Calculated properties

* ordered TaGe0.5Si1.5 (space group C2): r2SCAN Ta-site bond length averaged over the 10 nearest neighbours 2.746 angstrom
* VTaGe4 (space group C2/m): r2SCAN Ta-site bond length averaged over the 10 nearest neighbours 2.760 angstrom